Computed values

With r2SCAN+rVV10, we obtain for a free-standing (001) film of 2 cation layers cut from polar orthorhombic (Pca21) HfO2 (polar axis c, with 1 × (OH⁻ added on the positive face and H⁺ added on the negative face) per 26 Å² cell) (remark: not checked against measurements) a bulk-normalized polar displacement at the slab center (component along the bulk polarization) of 115 %, a size of the in-plane polar shift between the cation and anion sublattices in the middle of the film of 0.063 Å and an out-of-plane cation displacement relative to the anions at the slab centre (towards the positive face) of 0.331 Å.
With r2SCAN+rVV10, we obtain for a free-standing (11-20) film of 10 cation layers cut from wurtzite (P63mc) AlN (with 4 H2O taken up on each face per 27 Å² cell) (remark: not checked against measurements) a bulk-normalized polar displacement at the slab center (component along the bulk polarization) of 100 %, a size of the in-plane polar shift between the cation and anion sublattices in the middle of the film of 0.588 Å and an unsigned cation–anion polar displacement along the film normal at mid-thickness of 0.000 Å.
Calculations on a free-standing (100) film of 6 cation layers cut from polar orthorhombic (Pca21) Hf0.5Zr0.5O2 (polar axis c, Hf and Zr in alternate planes, with 1 × (O replaced by 2 F) on each face per 26 Å² cell) with r2SCAN+rVV10 (remark: not checked against measurements) yield a bulk-normalized polar displacement at the slab center (component along the bulk polarization) of 94 %, a size of the in-plane polar shift between the cation and anion sublattices in the middle of the film of 0.272 Å and an out-of-plane cation displacement relative to the anions at the slab centre (towards the positive face) of 0.006 Å.
Calculations on a free-standing (100) film of 6 cation layers cut from polar orthorhombic (Pca21) ZrO2 (polar axis c, at +3% biaxial strain, bare) with r2SCAN+rVV10 (remark: not checked against measurements; it may have no barrier to the lower form; only metastable) yield a bulk-normalized polar displacement at the slab center (component along the bulk polarization) of 71 %, a size of the in-plane polar shift between the cation and anion sublattices in the middle of the film of 0.194 Å and an unsigned cation–anion polar displacement along the film normal at mid-thickness of 0.003 Å.